DFT results

Task: estimate the r2SCAN+SOC result for the (0001) PtRh2 surface (P-3m1, trigonal) (t_film = 6.6 Å).
Answer: work function φ 5.15 eV

Task: estimate the r2SCAN result for the (10-10) SnCaN2 surface (R-3m, rhombohedral) (t_film = 9.5 Å).
Answer: work function φ 4.73 eV

Task: estimate the r2SCAN+SOC result for the (10-10) Sn2HfMg surface (R-3m, rhombohedral) (t_film = 5.7 Å).
Answer: work function φ 3.84 eV

Task: estimate the PBEsol result for the (100) surface of WTiSi2 (Pmn21) (4.0 Å film).
Answer: work function φ 4.64 eV